## CuAu-I GaAlAs2, (100) biaxial strain, ε = -0.75%
optPBE-vdW results
strain energy: 1.219 meV/atom
half-trace of the in-plane stress tensor (compression negative): -1.042 GPa

## Ta2GaC MAX phase in P63/mmc, hexagonal
MS-PBEl results
density of states within about 0.2 eV of the Fermi energy: 0.372 states/eV per atom